Computed values

scandium disilicide (ScSi₂) (P6/mmm)
functional: rSCAN
density of states within about 0.2 eV of the Fermi level: 0.569 states/eV per atom
mean Fermi velocity: 6.494 10⁵ m/s